Computed values

| Formula | Space group | System | Method | Remark | Result |
|---|---|---|---|---|---|
| diamond-cubic Ge | Fd-3m | S on Ge's site next to a vacancy of Ge, at the measured lattice, charge +1, spin 1/2, about Cs symmetry, nucleus: Ge with 4 Ge at 2.44 to 2.47 Å, 4.19 Å from the atom with the most spin, mean of 2 alike | HSE | probably depends on the cell's size; sensitive to the k-mesh; rough, as it's sensitive to the k-mesh; the isotropic part lacks core polarization | principal ⁷³Ge hyperfine value (smallest in size) -3.67 MHz; principal ⁷³Ge hyperfine value (middle in size) -3.94 MHz; principal ⁷³Ge hyperfine value (largest in size) -11.2 MHz |
| titanium mononitride | No. 225 | periodically ordered alloy containing 1 Ir_Ti per 8 Ti lattice sites, neutral Ti7IrN8 cell of symmetry Fm-3m, in tension along [100], other stresses relaxed | r²SCAN | - | true tensile stress (at 12.5% tensile strain) 16.8 GPa; true tensile stress (at 15% tensile strain) 20.2 GPa; true tensile stress (at 17.5% tensile strain) 22.8 GPa; true tensile stress (at 20% tensile strain) 24.3 GPa; true tensile stress (at 22.5% tensile strain) 24.8 GPa; true tensile stress (at 25% tensile strain) 24.7 GPa |
| amorphous InGaZnO4 with 6.9 OH per nm² | - | band of the O-H stretch of hydrogen-bonded OH bonded to Ga and In (one mode per cell) at the reacting site after the step O-H* + O-MoO2Cl* → (O)2MoO2* + HCl (earlier: MoO2Cl2 binds at O-H and loses Cl as HCl), 1.2 nm² cell | GGA-PBEsol | such values missed their lab check in r2SCAN+rVV10; one small patch, and a learned potential made the glass; the product may have lower forms | harmonic wavenumber 3141 cm-1 |
| interstitial H in amorphous In-Ga-Zn oxide (In:Ga:Zn = 5:1:3) | - | 168-atom sample no. 4 | r2SCAN + transition-state theory | a learned potential made the glass; the activation energy is too high, to judge by measurements | log10 of the defect's diffusivity in cm²/s (charge +1, at 100 °C) -17.3; log10 of the defect's diffusivity in cm²/s (charge +1, at 200 °C) -14.4; log10 of the defect's diffusivity in cm²/s (charge +1, at 300 °C) -12.4; log10 of the defect's diffusivity in cm²/s (charge +1, at 400 °C) -11.1 |
| hydroxylated m-HfO2(-111) with 2.3 terminal and 2.3 bridging OH groups per nm² | - | band of the torsion of OH bonded to Hf (mixed with the motion of the slab's own bonds; one mode per cell) at the reacting site before the step O-H* + Si(nPr)Cl3 → O-Si(nPr)Cl2* + HCl, supercell cross-section 1.3 nm² | rev-vdW-DF2 | such values missed their lab check in r2SCAN+rVV10; less sure, as it couples to atoms that were held | harmonic wavenumber 544 cm-1 |
| tetragonal niobium trialuminide | No. 139 | phosphorus trapped by the aluminum vacancy, most stable of the nonequivalent Al vacancy sites | r²SCAN | not checked against measurements; includes the vacancy's move to another kind of site | log10 of the vacancies per host atom needed to trap half of the P (100 °C) -79.6; log10 of the vacancies per host atom needed to trap half of the P (400 °C) -44.4; log10 of the vacancies per host atom needed to trap half of the P (800 °C) -28.1 |
| product adduct in the gas-phase ligand-exchange reaction of MoO2Br2 with GeH4 to give MoH(O)2Br and GeH3Br | - | singlet spin state | PBE0-D3(BJ)//ωB97X-D3(BJ) | not checked against measurements | enthalpy at 298 K relative to the separated reactants 44.1 kJ/mol |
| trigonal Al3Ni2 | No. 164 | Pt_Al center, lowest-energy inequivalent site | RPBE on r2SCAN geometries | not checked against measurements | solution energy (against bulk Pt and bulk Al) 0.41 eV |
| fluorinated α-phase Al2O3(0001) with 10.2 F per square nanometre | - | ligand transfer F* + SiCl4 → Cl* + SiFCl3, which hands Cl to a top Al atom (originally bonded to 2 O and 2 F; already with 1 Cl in place of as many F), 1.37 nm^2 surface supercell | r2SCAN+rVV10 | not checked against measurements; other bonds change too; the product has a lower form; the starting surface has a lower form | reaction energy (from the separated reactants to the separated products) 2.06 eV; desorption energy of the gaseous product 1.71 eV |
| bilayer of PtSSe (S-Pt-Se from the bottom) sliding from AbC AbC to AbC BcA stacking | - | site order: bottom to top, uppercase = anion | r2SCAN+rVV10 | not checked against measurements | magnitude of the electrostatic potential step across a lone PtSSe layer on this lattice 0.737 V; change in the electrostatic potential step (vacuum above minus below) 78.0 mV; switchable 2D polarization (half the magnitude of the change in the vertical dipole per area) 0.345 pC/m; interlayer binding energy (in AbC AbC stacking) 20.39 meV/Å²; sliding barrier (out of AbC AbC stacking) 32.97 meV per unit cell; sliding barrier per area (out of AbC AbC stacking) 2.927 meV/Å² |
| bixbyite indium sesquioxide | No. 206 | Se_O center, total spin moment of 1 μB in the +3 charge state and 0 μB in the +2 charge state, with a metastable structure in the +2 charge state | HSE | it has rearranged away from the named sites; one charge is never the lowest (negative U); such barriers missed their lab check, and real ones can be far lower | Marcus capture barrier (electron capture at charge +3) 0.02 eV |
| β-Si3N4(0001) with 6.0 NH2 and 6.0 NH per nm² | - | reaction N-SiHCl2* + NH2 → N-SiHCl(NH2)* + Cl (ligand's substitution by a radical; following N-H* + SiHCl3 → N-SiHCl2* + HCl; the grafted Si is bonded to one NH of the surface), 1.50 nm² cell | r2SCAN+rVV10 | - | Bader charge of the reacting Si atom at the transition state 3.02 e; Bader charge of the reacting Cl atom at the transition state -0.79 e; Bader charge of the reacting N atom at the transition state -0.84 e |
| alpha-quartz SiO2 | P3221 | Zr on Si's site next to a vacancy of O, net spin 0 μB at charge +2 and 1 μB at charge +1, in a metastable form at charge +2 | HISS | one charge is never the lowest (negative U); one vibration describes it poorly; such barriers missed their lab check, and real ones can be far lower | classical capture barrier from the configuration-coordinate curves (hole capture at charge +1) 0.00 eV |
| amorphous In-Ga-Zn oxide (In:Ga:Zn = 2:1:2) | - | O atom (bonded to 1 In, 1 Ga and 1 Zn; to 2 In, 1 Ga and 1 Zn without the defect; 3.13 Å from the defect) at interstitial H (charge -1; as a hydroxyl; nearest metals Zn at 2.6 Å, Zn at 2.7 Å, In at 2.7 Å, Ga at 3.0 Å and Zn at 3.2 Å) | r²SCAN | such values missed their lab check; a learned potential made the glass; it may ionize in a larger cell; metals trap two of the electrons, and in HSE06 such forms are almost never as stable as charge +1; includes a lasting rearrangement of the glass | quadrupole coupling C_Q of ¹⁷O 3.40 MHz; field-gradient asymmetry η 0.88 |
| the aqueous cleavage of the Si-C bond of Si(CH3)(OH)2-CH3 (a cluster model of a low-k organosilicate) by HF2⁻ | - | 3 further explicit waters, etchant at 1 mol/L, an alternative to the lowest path found, dissociative path | PBE0-D3(BJ)/SMD//B3LYP-D4 | this method missed its lab check; rough, as a constrained structure stands in for a saddle | Gibbs energy barrier at 25 °C (largest rise from the reactants or any minimum reached first) 168.2 kJ/mol |
| antipolar Pbca phase of HfO2 with Al and Nb substituted on 6.25% and 6.25% of the cation sites, respectively | - | +2% biaxial strain relative to the polar phase's (001) plane, lowest-energy orientation for this phase, one Hf28Al2Nb2O64 SQS cell | r²SCAN | not checked against measurements | shortest edge of the pseudocubic cell 4.896 Å; middle edge of the pseudocubic cell 5.091 Å; longest edge of the pseudocubic cell 5.362 Å |
| a single Bi adatom at a close-packed step of Nb(110) | - | - | RPBE | the same calculation in r2SCAN+rVV10 missed its lab check on metal adatoms; the slab's magnetism may be an artefact | adsorption energy at the step's foot, from the free atom (negative if bound) -4.163 eV |
| CCHCH2CHCCHCHC* → CCHCHCHCCHCHC* + H* on Pt(111) | - | - | harmonic transition-state theory on rev-vdW-DF2 | this method missed its lab check on barriers | log10 of the forward rate constant in s⁻¹ (200 °C) 3.5; log10 of the forward rate constant in s⁻¹ (300 °C) 5.3; log10 of the forward rate constant in s⁻¹ (400 °C) 6.5; log10 of the backward rate constant in s⁻¹ (300 °C, per site at unit coverages) 4.9 |
| amorphous oxide of In and Zn in the atomic ratio 2:1 | - | O atom (bonded to 4 In; 3.93 Å from the defect) at an O vacancy (charge +2; the missing O was bonded to 3 In; nearest metals In at 1.9 Å, In at 2.2 Å, In at 2.5 Å, In at 3.0 Å and In at 3.2 Å) | HSE06 on r2SCAN geometries | such values missed their lab check; a learned potential made the glass | quadrupole coupling C_Q of ¹⁷O 2.45 MHz |
| elementary step N2O* ⟶ N2* + O* on a Ru(0001) surface precovered with trimethylenemethane, C(CH2)3, at 2.9 nm⁻² | - | 1.02 nm² cell, tmm: trimethylenemethane | harmonic transition-state theory on optB88-vdW//rev-vdW-DF2 | the same calculation in rev-vdW-DF2 missed its lab check on clean surfaces' barriers; the saddle has no imaginary mode on a rigid slab; the saddle is mainly another motion than the bond's breaking | log10 of the forward rate constant in s⁻¹ (200 °C) 11.2; log10 of the forward rate constant in s⁻¹ (300 °C) 11.6; log10 of the forward rate constant in s⁻¹ (400 °C) 11.9; log10 of the backward rate constant in s⁻¹ (300 °C, per site at unit coverages) -11.3; log10 of the reaction probability per collision from the gas (300 °C, if the layer doesn't block it) 0.0 |
| clean (100) facet of the cubic polymorph of TaN (distorted structure) | - | surface Ta atom (bonded to 5 N and H, and to C of the adsorbate; 0.6 Å below the adsorbate-free surface's top heavy atom; one of 2 alike) beside intact adsorbed AlEt3, adsorbate coverage of 0.65 per nm² | r2SCAN ΔSCF on r2SCAN+rVV10 geometries | its lab check passed, but had no case like this; the thin slab distorts; the surface is metastable, as it has a lower form; the slab is probably too thin, so it may be 0.4 eV off; its calibration, in a metal, may not carry over | core-level Ta 4f7/2 binding energy (from the Fermi level, calibrated to one measured line) 23.87 eV |
| a 4-atom Zn cluster on monolayer 1T-SnS2 | - | unreacted with the surface | HSE06+D3(BJ)//r2SCAN+rVV10 | the same calculation in r2SCAN+rVV10 missed its lab check; the flat form isn't level | energy of the heaped or upright form less the flat-lying form 0.49 eV |
| Si(110) surface with each topmost Si atom bonded to one H atom | - | etch step (*Si)Si(OH)3 + H2O(g) → *SiH + Si(OH)4(g) (H2O breaking the last Si-Si back bond; once the site has reacted with 2 H2O), supercell cross-section 1.25 nm² | r2SCAN+rVV10 | - | change in the cell's outward dipole (at the transition state, from the surface before the step) 0.09 e Å; Hirshfeld charge of the reacting O atom (at the transition state) -0.13 e; Hirshfeld charge of the reacting H atom (at the transition state) 0.13 e |
| H2O2 + GeH2F(SiH3) reaction yielding H2O + GeH2F(OSiH3) in water | - | 1 M undissociated species in pure water, implicit solvent only | PBE0-D3(BJ)/SMD//B3LYP-D4 | checked against only a few measurements | Gibbs energy of reaction at 25 °C -426.1 kJ/mol |